Computed values

Task: estimate the r2SCAN+rVV10 result for the Fe2Co3Ni2 (11-20) surface (R3m) (6.2 Å film).
Answer: mean density of states in a window of roughly ±0.2 eV centred on EF 0.808 states/eV per atom, spin polarization around the Fermi energy -61.47 % and maximum local spin moment 3.266 Bohr magnetons

Q: What does LDA give for cubic antiperovskite Ba3SnN?
A: The mean density of states in a window of roughly ±0.4 eV centred on EF is 1.145 states/eV per atom.